## clean (111) surface of Cu2O, C atom (in C4H10AlO; bonded to 3 H and Al) of reacted AlMe2(OiPr) (split into C4H10AlO (on Cu and O) and CH3 (on O)), coverage 0.81 per nm²
r2SCAN ΔSCF on r2SCAN+rVV10 geometries results
remark: its lab check passed, but had no case like this; another termination may be more stable; the surface is metastable, as it has a lower form; includes a rearrangement of the slab; other products may be lower
C 1s BE (vs. E_vac of the adsorbate-free surface, one-point calibration to experiment): 288.52 eV

## the aqueous cleavage of the Ta-O bond of TaO(OH)2-OTaO(OH)2 (a cluster model of Ta2O5) by F⁻, 4 further explicit waters, etchant at 1 mol/L, a path on which the metal first binds the new group
LC-ωPBE-D3(BJ)/SMD//B3LYP-D4 results
remark: this method missed its lab check; includes the metal's uptake of water; the metal may hold too few waters; forms with a further bridge, which can be much lower, were left out
reactant-complex free energy at 25 °C, referenced to the free reactants: -90.8 kJ mol⁻¹
Gibbs free energy of the first transition state (Ta-F bond formation) relative to the separated reactants at 25 °C: -61.9 kJ mol⁻¹
Gibbs energy change at 25 °C from the separated reactants to the first intermediate (bond uncleaved, metal bearing a new group other than water): -125.2 kJ mol⁻¹
relative Gibbs energy of TS2 (2 H transfers, 25 °C, separated reactants = 0): -76.3 kJ mol⁻¹
ΔG of the second intermediate vs. separated reactants (bond intact, new ligand other than H2O on the metal, 25 °C): -113.7 kJ mol⁻¹
ΔG(separated reactants → Ta-O cleavage TS3) at 25 °C: -66.3 kJ mol⁻¹

## 3C-SiC (F-43m, #216), Mg incorporated on the Si sublattice (Mg_Si), net spin 1 μB at charge -1 and 0 μB at charge -2
r2SCAN + one-dimensional multiphonon theory with HSE06 coupling results
remark: such values missed their lab check badly, and real capture can be far faster
electron-capture cross section of the -1 charge state at room temperature, direct multiphonon process: 1.1e-19 cm²

## one Mn atom on free-standing pristine monolayer 1H-WSe2, at 2% biaxial tension
RPBE on r2SCAN+rVV10 geometries results
remark: the same calculation in r2SCAN+rVV10 missed its lab check
adsorption energy at the most stable site, relative to the isolated atom (positive = bound): 0.26 eV
ΔETS for atom permeation, referenced to the gas-phase atom: 0.90 eV

## hydroxylated anatase TiO2(001), OH_t density = 4.7 nm⁻² (t = terminal), reaction O-H* + AlMe2(OiPr) → O-AlMe(OiPr)* + CH4 (first ligand exchange), 1.28 nm² cell
r2SCAN+rVV10 results
q_Bader of the reacting Al atom at the TS: 2.50 e
q_Bader of the reacting C atom at the TS: -0.66 e

## hydroxylated alpha-phase Al2O3 (0001) with 15.3 × 10¹⁴ bridging OH groups per cm², Ga atom (in C2H6Ga; bonded to 2 C, and to 2 O of the surface) of the adsorbed product of the step O-H* + GaMe3 → O-GaMe2* + CH4, coverage 0.73 per nm²
r2SCAN ΔSCF on r2SCAN+rVV10 geometries results
remark: not checked against measurements; the product may have lower forms
Ga 2p3/2 XPS chemical shift vs. Ga bonded to 3 C in gas-phase TMGa: -2.20 eV
initial-state effect on the Ga 2p3/2 CLBE shift, referenced to Ga bonded to 3 C in GaMe3 vapor: -1.43 eV

## the gas-phase oxidative addition Mo(EtCp)2 + CH4 → MoH(EtCp)2(CH3)
PBE0-D3(BJ)//ωB97X-D3(BJ) results
remark: the same calculation in ωB97M-V missed its lab check on transition metals' reaction enthalpies
ΔH_rxn at 298 K: -13.0 kJ mol⁻¹

## reaction Cu(dmap)2* → Cu(dmap)* + dmap* on Al-terminated θ-CuAl2(001) precovered with 15.9 Al per nm², 1.83 nm² cell, dmap: 1-dimethylamino-2-propoxide
r2SCAN+rVV10//rev-vdW-DF2 results
remark: the same calculation in rev-vdW-DF2 missed its lab check on clean surfaces' barriers; the surface itself rearranges; the clean surface was searched harder than the layer; it binds differently on the clean surface; the clean surface's value is doubtful
ΔΔE_TS (covered − clean, each vs. gas phase): 0.41 eV

## amorphous ternary oxide containing indium and gallium in a mole ratio of 3 to 1, O atom (bonded to 3 In and 1 Ga at 1.88 to 2.30 Å), defect-free, quenched sample 8
r2SCAN meta-GGA results
remark: such values missed their lab check; a learned potential made the glass
nuclear quadrupole coupling constant C_Q of ¹⁷O: -2.37 MHz
EFG tensor asymmetry: 0.44

## zinc-blende GaAs (F-43m), Be on Ga's site next to O on As's site, charge 0, C3v symmetry, atom: the defect's Be, with 3 As as neighbours
r2SCAN meta-GGA results
single-atom spring constant k_max along the stiffest direction with all other atoms clamped: 9.74 eV/Å²
self-force constant along the middle principal axis with the rest of the lattice frozen: 9.74 eV/Å²
on-site force constant along the softest direction (all other atoms fixed): 2.86 eV/Å²

## ferroelectric orthorhombic HfO2, Ce incorporated on the Hf sublattice (Ce_Hf)
HSE06 hybrid DFT results
remark: a further charge may be stable; not checked against measurements
q_max (stable charge states): 0.00 e

## bare Ir(111), etch step CH3Cl(g) → CH3 (on 1 Ir) + Cl (on 3 Ir) (CH3Cl breaking its C-Cl bond), 1.02 nm² cell
r2SCAN+rVV10 results
remark: not checked against measurements; a lower path may exist
reaction barrier with respect to the adsorbed reactant: 1.27 eV
ETS relative to the separated reactants: 0.58 eV
transition-state energy relative to the final state, ETS − EFS: 2.23 eV
overall activation energy, taken as the largest climb from any state to a later one: 1.27 eV

## 2H-WS2, H–Nb complex (H_i–Nb_W), 2H polytype, at the measured lattice, charge 0, C2v symmetry, local vibrational mode: the 5th highest of 5, mostly of atoms other than the defect's H, in a phonon gap
r2SCAN meta-GGA results
fraction of the mode's kinetic energy on a Nb atom 1.90 Å from the defect's H atom: 0.47
modal KE fraction (nearby W, higher value of 2): 0.07
mode kinetic energy fraction on the smaller contributor of 2 nearby W atoms: 0.07

## α-quartz SiO2(10-10) with 7.6 vicinal silanols per nm², ordered monolayer of the silanetriol C6H8O3Si (O-H* + R-Si(OH)3 → O-Si(OH)2R* + H2O, R = phenyl), 3.82 molecules per nm², 2 per cell
optB88-vdW on rev-vdW-DF2 geometries results
remark: not checked against measurements; the silanes aren't cross-linked
average reaction energy per adsorbate (uncoated surface and gas as reference, negative = favourable): -0.93 eV

## a-Si3N4 carrying 4.3 F and 4.3 NH per square nanometre, surface N atom (bonded to H and Si, and to O of the adsorbate; 0.4 Å below the adsorbate-free surface's top heavy atom) beside reacted O3 (split into O (on N) and O2 (on Si)), coverage 0.86 per nm²
r2SCAN+rVV10 results
remark: one small patch, and a learned potential made the glass; the surface is metastable, as it has a lower form; other products may be lower
r(N-H): 1.02 Å
r(N-Si): 1.77 Å
nitrogen–oxygen bond distance to the adsorbate: 1.27 Å

## HfC (Fm-3m), Sn migration by the vacancy mechanism, on Hf's site, paired with a vacancy of Hf
optB86b-vdW on r2SCAN geometries results
remark: the same calculation in r2SCAN missed its lab check; a lower resting form isn't counted; a lower path may be missing
Ea for diffusion at constant cv: 3.88 eV

## amorphous ternary oxide containing indium and gallium in a mole ratio of 2 to 1, O atom (bonded to 2 In and 1 Ga; 2.58 Å from the defect) at two interstitial H from a split H2 (charge 0; as one H on metal and a hydroxyl; the metals nearest to either H are In at 1.8 Å, Ga at 2.6 Å, In at 2.7 Å, In at 2.7 Å and In at 2.8 Å)
HSE06 on r2SCAN geometries results
remark: such values missed their lab check; a learned potential made the glass
nuclear quadrupole coupling constant C_Q of ¹⁷O: 4.75 MHz

## melt-quenched amorphous InGaZnO4 (quench rate 3 K/ps), O atom (bonded to 1 In, 1 Ga and 1 Zn; 3.27 Å from the defect) at an O vacancy holding one H (charge +1; as H on metal; the missing O was bonded to 1 In, 1 Ga and 1 Zn; nearest metals Zn at 1.8 Å, In at 2.0 Å, Ga at 2.5 Å, Ga at 3.3 Å and In at 3.7 Å)
r2SCAN meta-GGA results
remark: not checked against measurements; a learned potential made the glass; without the cell's charged background, about 0.2 eV higher per unit of positive charge; with the core hole its sign may differ
O 1s binding energy shift in the initial-state approximation, relative to the O mean in the pristine film: 0.52 eV
O 1s BE shift (initial state only, same atom, defective minus pristine): -0.01 eV

## zinc-blende ZnSe (F-43m), Ir on Zn's site
DD-RSH-CAM results
r_min(Ir–Se), charge state q = +2: 2.37 Å
displacement of Ir from the lattice site in charge state +2: 0.08 Å
r_min(Ir–Se), charge state q = +1: 2.40 Å
displacement of Ir from the lattice site in charge state +1: 0.01 Å
r_min(Ir–Se), charge state q = 0: 2.48 Å
displacement of Ir from the lattice site in charge state 0: 0.02 Å

## HfSiO4 (I41/amd), interstitial Co, with the pure elements as reservoirs
HSE06 hybrid DFT results
remark: a lower state may be missing; a hybrid suits this metal reservoir poorly; not checked against measurements
charge-state -1 formation energy (EF at the VB maximum): 10.54 eV
charge-state -2 formation energy (EF at the VB maximum): 16.96 eV
charge-state -3 formation energy (EF at the VB maximum): 23.63 eV

## In-Ga-Zn oxide (amorphous, 5:1:3 metal atomic ratio), O atom (bonded to 1 In, 1 Ga and 1 Zn at 1.84 to 2.33 Å), defect-free, quenched sample 5
r2SCAN meta-GGA results
remark: such values missed their lab check; a learned potential made the glass
nuclear quadrupole coupling constant C_Q of ¹⁷O: 3.88 MHz
EFG tensor asymmetry: 0.28

## HfSSe (S-Hf-Se from the bottom) on HfS2 bilayer sliding from AbC AcB to AbC BaC stacking, sites lettered from the bottom, anions in capitals, strained to a common lattice
HSE06-D3(BJ) on r2SCAN+rVV10 geometries results
remark: not checked against measurements
change in electrostatic potential difference across the slab (vacuum above minus vacuum below): -32.9 mV
switchable 2D polarization (half the absolute change in out-of-plane dipole moment per unit area): 0.146 pC/m

## argutite (GeO2), Tc incorporated on the Ge sublattice (Tc_Ge), charge +2, spin 1/2, about D2h symmetry, nucleus: Ge with 6 O at 1.84 to 1.92 Å, 2.96 Å from the atom with the most spin, mean of 2 alike
DD-PBE0 on HSE06 geometries results
⁷³Ge quadrupolar coupling constant: 11.6 MHz
spin-up minus spin-down electron count in the atom's Voronoi cell: 0.017 electrons

## bare W(110) surface, band of the antisymmetric C-H stretch of CH3 bonded to N (mixed with the C-H stretch of CH3 bonded to Si and W; 2 modes per cell) at the reacting site after the step SiMe3(NMe2) → SiMe3* + NMe2*, 1.1 nm² cell
DFT (PBEsol) results
remark: such values missed their lab check in r2SCAN+rVV10; the product may have lower forms
harmonic vibrational frequency (intensity-weighted average): 2960 cm⁻¹